First-principles data

[PBEsol] Co1 Si1 in P2_13, antisite disorder, chemical long-range order 0.75 (1 ordered, 0 random), spin-polarized from a ferromagnetic start: approximate relative contribution of cobalt to the PDOS at EF = 94 %, approximate relative contribution of silicon to the PDOS at EF = 6 %
[LDA] (Sr, Zr) co-substituted perovskite BaTiO3 (2 Sr on Ba sites and 2 Zr on Ti sites per 8 formula units), one quasirandom supercell, unstressed, monoclinic Cm, pseudocubic a ≤ b ≤ c, single domain at T = 0 K under constant strain (remark: the same calculation in r2SCAN+rVV10 missed its lab check; seems to include a switch that may be irreversible; the cell is polar, so this may be a frozen ferroelectric's response; its symmetry isn't settled): dielectric constant along b between fields of ±1 MV/cm = 181, change in b-axis polarization from 0 to 1 MV/cm, for the stiffer sign of the field = 5.53 μC/cm², energy-storage density W at E = 1 MV/cm (E ∥ b, stiffer polarity) = 2.64 J/cm³, field-induced polarization at 1 MV/cm along b in the softer sense = 26.32 μC/cm², Wst (1 MV/cm, E ∥ b, softer sense) = 6.40 J/cm³